tetragonal ScOsO4 (I41md, #109) / r²SCAN / density 7.25 g/cc / decomposition energy ΔEd (compound minus competing phases) -8 meV per atom / cohesive energy of the solid 6.17 eV/atom
tetragonal TlCu2Se2 (I4/mmm, #139) / r2SCAN+rVV10 / density 7.85 g/cc / decomposition energy ΔEd (compound minus competing phases) -49 meV per atom / cohesive energy of the solid 3.51 eV/atom / D(EF) 0.43 per eV per atom
C3Sb4 (R-3m) / r2SCAN+rVV10 / density 5.07 g/cc / decomposition energy ΔEd (compound minus competing phases) 50 meV per atom / cohesive energy of the solid 4.85 eV/atom / D(EF) 0.08 per eV per atom
tetragonal Ag3B2 (P4/mbm, #127) / r²SCAN / density 8.70 g/cc / decomposition energy ΔEd (compound minus competing phases) 623 meV per atom / cohesive energy of the solid 3.58 eV/atom / D(EF) 0.29 per eV per atom